DFT results

[r²SCAN+rVV10] amorphous SiO2 (4.1 OH/nm²), etch step (*O)3Si(OH) + HF(g) → (*O)2SiF(OH) + *OH (HF breaking the Si-O back bond, with a neighbouring group of the surface as the proton's relay), at a site where one Si atom starts bonded to O at 1.60, O at 1.63, O at 1.64, O at 1.64 Å, 1.45 nm² cell (remark: one patch of a glass that a learned potential made; one site of one small amorphous model; the surface is metastable, as it has a lower form): zero-point energy correction to the reaction energy, from separated reactants to product = 0.09 eV